r2SCAN predicts that a neutral C vacancy (site 1 of 3) in Ge3Si4C3 [Cm] (30-atom cell) has an average outward relaxation of the first-neighbor shell around the defect of -0.117 Å and a maximum atomic displacement in the host lattice of 0.318 Å.
r2SCAN gives a neutral Si-on-Au antisite in V6AuSi [Pm-3] (32-atom cell) an average outward relaxation of the first-neighbor shell around the defect of -0.068 Å and a maximum atomic displacement in the host lattice of 0.079 Å.
r2SCAN predicts that a neutral niobium vacancy defect (3-fold site) in monoclinic Nb6CP2 [C2/m] (supercell of 27 atoms) has an average outward relaxation of the first-neighbor shell around the defect of -0.103 Å and a maximum atomic displacement in the host lattice of 0.143 Å.
r2SCAN predicts that a neutral O vacancy (site 2 of 5) in PbGe4O9 [C2] (28-atom cell) has an average outward relaxation of the first-neighbor shell around the defect of -0.111 Å and a maximum atomic displacement in the host lattice of 0.390 Å.
r2SCAN gives neutral magnesium on the hafnium site in rhombohedral HfY2MgO6 [R3] (supercell of 40 atoms) an average outward relaxation of the first-neighbor shell around the defect of -0.002 Å and a maximum atomic displacement in the host lattice of 0.149 Å.
r2SCAN gives neutral carbon on the nitrogen site (next to 2 Nb and 4 Ti) in tetragonal Nb2Ti2CN3 [P4/mmm] (supercell of 32 atoms) an average outward relaxation of the first-neighbor shell around the defect of -0.044 Å and a maximum atomic displacement in the host lattice of 0.046 Å.
r2SCAN predicts that a neutral Ge vacancy (site 2 of 6) in Sn5Ge6Si5 [P1] (32-atom cell) (remark: doubtful: a label or description may not fit the structure that was computed) has an average outward relaxation of the first-neighbor shell around the defect of -0.531 Å.
r2SCAN predicts that a neutral C vacancy (site 2 of 2) in Hf5C3Si2 [C2/m] (30-atom cell) has an average outward relaxation of the first-neighbor shell around the defect of 0.107 Å and a maximum atomic displacement in the host lattice of 0.276 Å.
r2SCAN predicts that neutral yttrium on the strontium site in tetragonal CoY2LaSr [P4/mmm] (supercell of 30 atoms) has an average outward relaxation of the first-neighbor shell around the defect of -0.099 Å and a maximum atomic displacement in the host lattice of 0.143 Å.
r2SCAN predicts that a neutral tungsten vacancy defect in A15 W3Si (supercell of 32 atoms) has an average outward relaxation of the first-neighbor shell around the defect of -0.046 Å and a maximum atomic displacement in the host lattice of 0.140 Å.
r2SCAN gives neutral scandium on the platinum site in hexagonal ZnPt2Sc [P6_3/mmc] (supercell of 32 atoms) an average outward relaxation of the first-neighbor shell around the defect of 0.059 Å and a maximum atomic displacement in the host lattice of 0.267 Å.
r2SCAN predicts that a neutral tantalum vacancy defect (site 2 of 5) in trigonal VTa5C3 [P3m1] (supercell of 36 atoms) has an average outward relaxation of the first-neighbor shell around the defect of 0.062 Å and a maximum atomic displacement in the host lattice of 0.089 Å.
r2SCAN predicts that a neutral Si-on-Ge antisite in La6SiGe2Se3 [C2/m] (36-atom cell) has an average outward relaxation of the first-neighbor shell around the defect of -0.006 Å and a maximum atomic displacement in the host lattice of 0.007 Å.
r2SCAN predicts that a neutral yttrium vacancy defect in tetragonal CuPt3Y2Ge4 [P-4m2] (supercell of 30 atoms) has an average outward relaxation of the first-neighbor shell around the defect of -0.004 Å and a maximum atomic displacement in the host lattice of 0.063 Å.
r2SCAN+rVV10 predicts that neutral molybdenum on the zirconium site in trigonal MoZrSeTe3 [P3m1] (supercell of 24 atoms) has an average outward relaxation of the first-neighbor shell around the defect of -0.112 Å and a maximum atomic displacement in the host lattice of 0.146 Å.
r2SCAN predicts that a neutral Ge-on-Rh antisite (site 3 of 3) in Sr2Rh5Ge4 [Fmmm] (33-atom cell) has an average outward relaxation of the first-neighbor shell around the defect of 0.090 Å and a maximum atomic displacement in the host lattice of 0.256 Å.
r2SCAN gives a neutral copper vacancy defect (site 2 of 4) in monoclinic Cu8YMg3 [Cm] (supercell of 36 atoms) an average outward relaxation of the first-neighbor shell around the defect of -0.025 Å and a maximum atomic displacement in the host lattice of 0.045 Å.
r2SCAN predicts that a neutral Mn-on-Ge antisite in Mn6BGe2 [P31m] (27-atom cell) has an average outward relaxation of the first-neighbor shell around the defect of 0.053 Å and a maximum atomic displacement in the host lattice of 0.177 Å.
r2SCAN gives a neutral arsenic vacancy defect (site 3 of 3) in trigonal B6PAs3Sb2 [P3m1] (supercell of 48 atoms) an average outward relaxation of the first-neighbor shell around the defect of 0.217 Å and a maximum atomic displacement in the host lattice of 0.264 Å.
r2SCAN gives a neutral aluminum vacancy defect (5-fold site) in tetragonal Al3In5Ba2 [P-4m2] (supercell of 30 atoms) an average outward relaxation of the first-neighbor shell around the defect of -0.216 Å and a maximum atomic displacement in the host lattice of 0.437 Å.
r2SCAN predicts that a neutral nickel vacancy defect in cubic Sn4Ni4Ca3 [I-43m] (supercell of 33 atoms) has an average outward relaxation of the first-neighbor shell around the defect of -0.106 Å and a maximum atomic displacement in the host lattice of 0.251 Å.
r2SCAN gives a neutral lanthanum vacancy defect in tetragonal Ru2LaGeSi [I4mm] (supercell of 25 atoms) an average outward relaxation of the first-neighbor shell around the defect of 0.001 Å and a maximum atomic displacement in the host lattice of 0.026 Å.
PBEsol gives a neutral indium vacancy defect (site 1 of 3) in tetragonal AlIn7As8 [I-4m2] (supercell of 32 atoms) an average outward relaxation of the first-neighbor shell around the defect of -0.285 Å and a maximum atomic displacement in the host lattice of 0.402 Å.
PBEsol predicts that neutral tin on the silicon site (site 5 of 6) in monoclinic SnSi6 [C2/m] (supercell of 42 atoms) has an average outward relaxation of the first-neighbor shell around the defect of 0.174 Å and a maximum atomic displacement in the host lattice of 0.176 Å.
r2SCAN predicts that neutral germanium on the titanium site (14-fold site) in orthorhombic Ti5Ge3 [Fmmm] (supercell of 32 atoms) has an average outward relaxation of the first-neighbor shell around the defect of 0.026 Å and a maximum atomic displacement in the host lattice of 0.196 Å.
r2SCAN gives a neutral zirconium vacancy defect (site 3 of 3) in monoclinic Zr5YN6 [C2/m] (supercell of 36 atoms) an average outward relaxation of the first-neighbor shell around the defect of 0.132 Å and a maximum atomic displacement in the host lattice of 0.161 Å.
r2SCAN predicts that a neutral Ti-on-Al antisite in Ti3Co2Al3 [P-62m] (24-atom cell) has an average outward relaxation of the first-neighbor shell around the defect of 0.006 Å and a maximum atomic displacement in the host lattice of 0.046 Å.
r2SCAN gives a neutral aluminum vacancy defect (site 8 of 9) in trigonal Al9NiPt5 [P3m1] (supercell of 45 atoms) an average outward relaxation of the first-neighbor shell around the defect of -0.040 Å and a maximum atomic displacement in the host lattice of 0.154 Å.
r2SCAN gives a neutral selenium vacancy defect in tetragonal SnZn2Se4 [P-42m] (supercell of 28 atoms) an average outward relaxation of the first-neighbor shell around the defect of 0.176 Å and a maximum atomic displacement in the host lattice of 0.519 Å.
PBEsol gives a neutral cesium vacancy defect in monoclinic In2TlCsI4 [P2/m] (supercell of 32 atoms) an average outward relaxation of the first-neighbor shell around the defect of -0.092 Å and a maximum atomic displacement in the host lattice of 0.317 Å.
rev-vdW-DF2 gives a neutral bromine vacancy defect in trigonal HfLi2Br6 [P-31m] (supercell of 27 atoms) an average outward relaxation of the first-neighbor shell around the defect of 0.325 Å and a maximum atomic displacement in the host lattice of 0.455 Å.
r2SCAN predicts that a neutral O vacancy in PbHfO3 [R3m] (35-atom cell) has an average outward relaxation of the first-neighbor shell around the defect of 0.174 Å and a maximum atomic displacement in the host lattice of 0.421 Å.